Calculated properties

We ran r²SCAN on NbCo6Al5 intermetallic (space group No. 65) and found that its density of electronic states g(E) within roughly 0.4 eV on either side of the Fermi level is 0.409 states/eV per atom, its spin polarisation of the electronic states near the Fermi level is 44.52 % and its largest single-site spin moment (m_max) is 0.648 μ_B.
We ran GGA-PBEsol on Rb2I3BrF2 (space group No. 38) (ordered, space group Amm2, 0% unlike pairs) (remark: doubtful) and found that its average high-frequency dielectric constant is 3.934 and its zero-frequency electronic refractive index (directional average) is 1.983.
We ran PET-OMat-S (machine-learned potential) on NbSn3S3Se5 (space group No. 6) (remark: doubtful: it includes the strain energy of another functional's geometry) and found that its formation energy is -0.44 eV/atom.
We ran r²SCAN on Sc5Ga3 intermetallic (space group No. 193) and found that its mass density is 4.277 g cm⁻³, its average nearest-neighbour interatomic distance is 2.830 Å, its a-axis lattice constant is 8.087 Å, its c-axis length is 5.949 Å and its mean Ga-site bond distance (CN = 11) is 3.029 Å. In the lab, it shows a = 8.067, c = 6.036 Å (Si3Mn5 type).